With hybrid DFT (HSE06), we obtain for Ca4Ni (Pm-3m) an average volume per atom of 35 A^3/atom.
With hybrid DFT (HSE06), we obtain for CuRuAl2 (Fm-3m) (same cell size and shape as Ti2RuCu) a N(E) within ~0.2 eV of E_F of 0.349 states/eV per atom and an average Fermi velocity of 8.145 10⁵ m/s.
With hybrid DFT (HSE06), we obtain for Nb2AgLiO6 (R3) a highest Γ-point phonon frequency of the simulation cell of 916.6 cm^-1.
With DFT (PBEsol), we obtain for Be2Zn2TeS3 (Cm) (remark: without LO-TO splitting) a top zone-centre optical mode of 561 cm^-1.
With DFT (r2SCAN), we obtain for CrV2Nb3 (Cmmm) (under biaxial strain of +1.2% in the (001) plane) (remark: without LO-TO splitting) a top zone-centre optical mode of 263 cm^-1.
With DFT (r2SCAN), we obtain for Rb3TeF (Pm-3m) (under biaxial strain of +3% in the (001) plane) an average volume per atom of 35 A^3/atom.
With MACE-MPA-0 (machine-learned potential), we obtain for Cs3SO4H (P-43m) an average volume per atom of 24 A^3/atom.
With DFT (LDA), we obtain for Pd2CaPSi (I4mm) (same cell size and shape as CaPd2PAs) a N(E) within ~0.2 eV of E_F of 0.466 states/eV per atom.